r²SCAN predicts that AlB2-type ZrB2 [P6/mmm] (at 600 K) has a cubic anharmonic force as a percentage of the harmonic force at classical thermal displacements of 15, a percentage contribution of four-phonon processes to the scattering of heat-carrying phonons of 4 and a percentage of κ_lat carried by phonon coherences of 0.00. r²SCAN predicts that Au5 K1 [P6/mmm] has an electron–phonon coupling constant λ of 0.31, a relative contribution of the three lowest phonon branches to λ of 33 %, a critical temperature for superconductivity of 0.00 K, a T_c (anisotropic) of 0.00 K, an electronic specific heat coefficient γ including electron-phonon enhancement of 4.2 mJ/(K² mol of formula units) and a density of states at the Fermi level for both spins of 0.22 per eV per atom. HSE06 + SOC predicts that p-type conduction in olivine-type Mg2SiS4 has a (PF/τ)_max (300 K) of 4.0 ×10¹⁰ W/(m K² s), a (PF/τ)_max (600 K) of 12 ×10¹⁰ W/(m K² s) and a (PF/τ)_max (900 K) of 20 ×10¹⁰ W/(m K² s). r²SCAN predicts that Ba3 Cu1 O6 Pt1 [C2/c] has a mean force-constant self-term for Ba of 112 N/m, a mean force-constant self-term for Cu of 186 N/m, a mean force-constant self-term for Pt of 622 N/m and a mean force-constant self-term for O of 157 N/m.